DFT results

Task: estimate the r2SCAN ΔSCF on r2SCAN+rVV10 geometries result for a surface Zr atom (bonded to 7 O; 2.7 Å below the surface's top heavy atom; one of 9 alike) of hydroxyl-terminated monoclinic ZrO2 (-111) (terminal OH: 2.3 nm⁻², bridging OH: 2.3 nm⁻², H2O: 2.3 nm⁻²) (remark: its lab check passed, but had no case like this; less sure for a transition metal in a compound).
Answer: binding energy offset of the zirconium 3d5/2 photoemission peak from the substrate's own peak 0.14 eV, initial-state component of the Zr 3d5/2 binding energy shift with respect to the substrate line 0.05 eV and final-state (screening) contribution to the Zr 3d5/2 binding energy shift from the substrate line 0.09 eV

Q: What does GGA-PBEsol give for orthorhombic LaMg2Pd (Cmcm) (r2SCAN structure, axes a < c < b)?
A: The (ρ₀λ)_a, constant mean free path is 13.8 ×10⁻¹⁶ Ω m², the product of bulk resistivity and electron mean free path for current along b, with constant mean free path is 37.1 ×10⁻¹⁶ Ω m², the ρλ along the c axis at constant λ is 20.7 ×10⁻¹⁶ Ω m² and the ρλ (constant λ, from direction-averaged σ) is 20.3 ×10⁻¹⁶ Ω m².

Task: estimate the DD-PBE0 on HSE06 geometries result for Au on Si's site in alpha-quartz SiO2 (P3221) (charge 0, spin 1/2, about C1 symmetry, nucleus: O with 2 Si at 1.61 to 1.63 Å, 2.46 Å from the atom with the most spin).
Answer: isotropic ¹⁷O hyperfine constant A_iso -0.85 MHz, uniaxial hyperfine constant b of the oxygen-17 nucleus (A∥ = a + 2b) -6.14 MHz, C_Q(¹⁷O) -4.89 MHz and Voronoi spin population of the atom 0.031 electrons

Task: estimate the DD-PBE0 result for N_O in amorphous In-Ga-Zn-O (In:Ga:Zn = 2:1:3) (mean over sites, Fermi level at the conduction band minimum, against ½N2 and ½O2) (remark: a learned potential made the glass; not checked against measurements, and a related check on crystals missed).
Answer: formation energy in charge state +1 5.62 eV and formation energy in charge state -1 3.75 eV

Q: What does ωB97M-V//ωB97X-D3(BJ) give for the gas-phase dissociation InF3(NCMe)⁺ → InF2(NCMe) + F⁺ (NCMe: acetonitrile) (remark: not checked against measurements)?
A: The 0 K dissociation energy is 10.90 eV.

Q: What does HISS give for H_i in a-InGaZnO4 (mean over sites) (remark: a learned potential made the glass; not checked against measurements)?
A: The lowest single-step proton hopping barrier between O atoms, charge state +1 is 0.76 eV.

Task: estimate the transition-state theory on PBE0-D3(BJ) result for the gas-phase reaction Hf(OiPr)4 → Hf(OH)(OiPr)3 + propene (remark: not checked against measurements).
Answer: log10 of the HPL rate constant k∞ in s⁻¹ at 200 °C -15.5, log10 of the HPL rate constant k∞ in s⁻¹ at 300 °C -10.3 and log10 of the HPL rate constant k∞ in s⁻¹ at 400 °C -6.7

Q: What does r2SCAN+rVV10 give for SiH2(NEt2)2 adsorbed on bare Mo(110) (coverage 0.65 per nm², intact) (remark: at best metastable, as a reacted form is lower in r2SCAN+rVV10)?
A: The shortest adsorbate–surface Si–Mo distance is 2.49 Å, the shortest adsorbate–surface N–Mo distance is 2.57 Å, the shortest adsorbate–surface H–Mo distance is 1.82 Å, the largest change in silicon-hydrogen bond length on adsorption is 0.188 Å, the largest change in silicon-nitrogen bond length on adsorption is 0.102 Å and the largest change in carbon-nitrogen bond length on adsorption is 0.031 Å.

Task: estimate the optB88-vdW//rev-vdW-DF2 result for the reaction IrH(PF3)4(g) → 1/3 Ir2P(s) + 1/3 Ir(s) + 11/3 PF3(g) + HF(g) (remark: this method missed its lab check, putting depositions too far uphill).
Answer: ZPE-uncorrected reaction energy (electronic energies only) 2.10 eV, reaction free energy ΔG(T = 200 °C, p_i = 1 bar for each gas) -0.83 eV, reaction free energy ΔG(T = 300 °C, p_i = 1 bar for each gas) -1.40 eV and reaction free energy ΔG(T = 400 °C, p_i = 1 bar for each gas) -1.95 eV

Q: What does rev-vdW-DF2//r2SCAN+rVV10 give for the etch step (*Si)Si(OH)3 → *Si(OH) + Si(OH)2(g) (Si(OH)2 leaving) on Si(111):H (1 H per top Si) (1.15 nm² cell) (remark: r2SCAN+rVV10 missed its lab check on desorption)?
A: The net energy change of the reaction ending in isolated products is 1.98 eV.

Task: estimate the rev-vdW-DF2 result for the elementary step CCHCHCHCH(C)O* + * → CHCHCHC* + CCHO* on Ru(10-11).
Answer: transition-state C–C bond length for the bond being broken 1.96 Å, imaginary frequency of the transition state (magnitude, rigid slab) 459 1/cm, net charge on the adsorbate at the saddle point (Bader partitioning) -1.71 e and zero-point vibrational energy correction to the forward reaction barrier -0.07 eV

Q: What does RPBE ΔSCF on r2SCAN+rVV10 geometries give for a C atom (in C4H10AlO; bonded to 3 H and C; one of 2 alike) of reacted AlMe2(OiPr) (split into C4H10AlO (on Al and Ru) and CH3 (on Ru)) on bare RuAl(110) (coverage 1.00 per nm²) (remark: its lab check passed, but had no case like this; other products may be lower)?
A: The binding energy of the C 1s photoemission line (zero at the Fermi level, calibrated using one measured line) is 284.67 eV.

Task: estimate the RPBE ΔSCF on r2SCAN+rVV10 geometries result for a Mo atom (in Cl3MoO; bonded to O and 3 Cl, and to Ni and Al of the surface) of reacted MoOCl4 (split into Cl3MoO (on Al and Ni) and Cl (on Al and Ni)) on bare NiAl (110) substrate (coverage 1.08 per nm²) (remark: its lab check passed, but had no case like this; its calibration, in a metal, may not carry over; other products may be lower; less sure for a transition metal in a compound).
Answer: binding energy of the Mo 3d5/2 photoemission line (zero at the Fermi level, calibrated using one measured line) 228.82 eV

Task: estimate the r2SCAN on r2SCAN+rVV10 geometries result for one H2O molecule in amorphous Ta2O5 (at one cell's bottleneck, in a ring of 6 Ta and 6 O atoms, centred 2.34 Å from the nearest atom of the undisturbed glass, closest contact H to O 1.69 Å) (remark: not checked against measurements; a learned potential made the glass; for the intact gas, which may also react with the glass).
Answer: overall permeation barrier along the optimal minimum-energy path (MEP) through the glass, referenced to the isolated gas species 0.13 eV and E_a for diffusion (highest transition state on the easiest route through the glass vs. the most stable site) 1.22 eV

Q: What does r2SCAN + Kubo-Greenwood on PBEsol geometries give for C atoms randomly occupying interstitial sites in cubic Ta (Im-3m) (12.0 per 100 lattice sites, atoms at rest, averaged over directions) (remark: not checked against measurements)?
A: The electrical resistivity in the T → 0 limit is 65.7 μΩ cm and the residual resistivity per unit defect concentration is 5.5 μΩ cm per % of sites.

Task: estimate the ωB97M-V//ωB97X-D3(BJ) result for the gas-phase dissociation InMe2(NC4H8)⁺ → InMe(NC4H8) + CH3⁺ (ligand: pyrrolidino) (remark: not checked against measurements).
Answer: 0 K dissociation energy 5.80 eV

Q: What does r2SCAN+rVV10 with HSE06 band edges give for a Mo dopant on a Ga site in zinc-blende GaSb (F-43m)?
A: The q_max (stable charge states) is 1 e.

Q: What does rev-vdW-DF2 give for an overlayer of H atoms on the mixed Si/Ti termination of C54-type TiSi2(131) (axes chosen so that a < b < c) (1.11 nm² cell) (remark: the surface itself rearranges)?
A: The φ (coverage 21.7 nm⁻²) is 4.45 eV, the mean Bader charge per adsorbate at 21.7 per nm² is -0.58 e, the φ (coverage 23.5 nm⁻²) is 4.55 eV and the mean Bader charge per adsorbate at 23.5 per nm² is -0.58 e.

Task: estimate the r2SCAN+rVV10 result for tetragonal (P42/nmc) Hf0.5Zr0.5O2 with Se on 3.12% of the anion sites (stress-free, one quasi-random Hf16Zr16O62Se2 cell) (remark: not checked against measurements; the tetragonal cell is distorted, and is tetragonal only on average).
Answer: shortest pseudocubic lattice parameter 5.119 Å, median of the three pseudocubic lattice parameters 5.142 Å and longest pseudocubic lattice constant 5.276 Å

Task: estimate the HSE06 on r2SCAN+rVV10 geometries result for a freestanding (001)-oriented HfO2 thin film 4 cation layers thick, cut from the ferroelectric orthorhombic Pca2_1 phase (polar axis c, 1×2 cell, with 1 × (O²⁻ added on the positive face and O²⁻ taken off on the negative face) per 52 Å² cell, faces named by its polarization as cut) (remark: not checked against measurements; the film left that phase as it relaxed, and what it became depends on the search; rough, as the bare film leaves this phase).
Answer: total-energy difference from the pristine slab per charge pair introduced at the surfaces (negative = stabilizing) 0.615 eV

Task: estimate the rev-vdW-DF2 result for an ordered monolayer of the carboxylic acid C12H24O2 (R-COOH → RCOO* + H*, R = undecyl, H* on a surface anion) on α-Al2O3 (surface orientation (0001), no adsorbates) (5.11 molecules per nm², 1 per cell) (remark: this kind of calculation missed its lab check; such tilts were far too large).
Answer: chain tilt with respect to the substrate normal 31 deg

Q: What does LAK on r2SCAN geometries give for an O atom (bonded to 2 Ga and 1 Zn; 3.98 Å from the defect) at interstitial H (charge +1; as a hydroxyl; nearest metals In at 2.4 Å, In at 2.5 Å, In at 2.6 Å, Ga at 3.1 Å and In at 3.1 Å) in amorphous oxide with a metal composition of In:Ga:Zn = 3:1:1 (remark: such values missed their lab check; a learned potential made the glass)?
A: The ¹⁷O NMR quadrupolar coupling parameter C_Q is 4.52 MHz.

Task: estimate the r2SCAN + Landauer transport result for the asymmetric 48.9° grain boundary (1 -4 0)/(-10 -2 7) (Σ51) in L12 Al3Li (remark: this method missed its lab check on pure metals' clean boundaries; a form of nearly equal energy has another resistance).
Answer: specific resistance (resistance × area) 0.904 fΩ m², ⟨R⟩ for electrons impinging from the (1 -4 0) grain 45.3 %, ⟨R⟩ for electrons impinging from the (-10 -2 7) grain 45.6 % and Landauer conductance per unit cross-sectional area 0.5028 ×10¹⁵ S/m²

Q: What does RPBE//rev-vdW-DF2 give for HCO/CoSi2(111) (Si-terminated) (remark: the same calculation in rev-vdW-DF2 missed its lab check)?
A: The E_f [CH4(g)/H2O(g)/H2(g) reference] is 2.00 eV.

Task: estimate the PBEsol + transition-state theory with r2SCAN vibrations result for a native Ni interstitial in orthorhombic Ni5Al3 (Cmmm) (with the a axis shorter than b) (remark: the same calculation in r2SCAN missed its lab check on diffusion in compounds).
Answer: log10 of the defect diffusion coefficient along the a axis in cm²/s at 300 °C -6.3

Q: What does PBE0-D3(BJ)//ωB97X-D3(BJ) give for the gas-phase dissociative ionization e⁻ + GaMe2(PH3) → GaMe(PH3) + CH3⁺ + 2 e⁻ (remark: not checked against measurements)?
A: The thermodynamic threshold energy at 0 K is 11.65 eV.

Q: What does G0W0 from r2SCAN + r2SCAN relaxation energies give for a Si interstitial defect in trigonal YOF (remark: a lower state may be missing; the host's gap may be too narrow; the carriers probably lie mostly on the host's atoms; not converged with the cell's size; not checked against measurements)?
A: The (0/2-) defect level above the top of the valence band is 5.63 eV.

Q: What does r2SCAN+rVV10 give for wurtzite GaN co-doped with Li (4.17% of cation sites) and Ti (8.33% of cation sites) (stress-free, one quasi-random Ga42Ti4Li2N48 cell) (remark: not checked against measurements)?
A: The piezoelectrically stiffened longitudinal sound velocity along the c axis is 7.90 km s⁻¹.

Task: estimate the ωB97M-V//ωB97X-D3(BJ) result for the reaction SiHBr2I⁺(g) → SiHBrI(g) + Br⁺(g) (remark: not checked against measurements).
Answer: 0 K dissociation energy 5.84 eV

Task: estimate the PBEsol + transition-state theory with r2SCAN vibrations result for the Al adatom on Al-terminated D023 Al3Zr(112) (ideal cut, lowest-energy termination) (remark: the same calculation in r2SCAN missed its lab check on pure metals' adatoms).
Answer: log10 of the defect diffusion coefficient along [-110] in cm²/s at 300 °C -3.4, log10 of the mass-transfer surface diffusivity δ_s·D_s in cm^3/s along [-110] at 100 °C, stoichiometric composition -20.4, log10 of the mass-transfer surface diffusivity δ_s·D_s in cm^3/s along [-110] at 300 °C, stoichiometric composition -16.5 and log10 of the mass-transfer surface diffusivity δ_s·D_s in cm^3/s along [-110] at 400 °C, stoichiometric composition -15.5

Task: estimate the transition-state theory on optB88-vdW//r2SCAN+rVV10 result for MoOCl4 adsorbed on a full inhibitor layer of butylphosphonic acid (bound by BuPO3H2 → PC4H10O3* + ½ H2; 5.6 per nm²), less one molecule per cell, on clean (100) surface of TiN (1.78 nm² cell, gas at 10 Pa) (remark: not checked against measurements; each molecule is taken to wait as the bound ion; the adsorbed precursor is ionized, so this holds only at about one per cell; with estimated vibrations).
Answer: common logarithm of the fraction of sites occupied by the intact molecule at equilibrium at 400 °C, disregarding reactions -0.4

Task: estimate the B2GP-PLYP-D3(BJ)//ωB97X-D3(BJ) result for the gas-phase dissociative ionization e⁻ + B(vinyl) → B + C2H3⁺ + 2 e⁻ (remark: not checked against measurements).
Answer: thermodynamic threshold energy at 0 K 12.78 eV